Simulation summary

r²SCAN predicts that B3PAsSb (P3m1) (-0.75% biaxial strain in the (0001) plane) has a strain normal to the (0001) plane of 0.173 %.